r²SCAN gives an interstitial gold atom (Au_i) in ordered Ga0.875Al0.125As [F-43m, no. 216] (ordered phase of the alloy) a nearest-neighbor Au-Ga distance (charge state +1) of 2.44 Å and a nearest-neighbor Au-As distance (charge state -1) of 2.39 Å.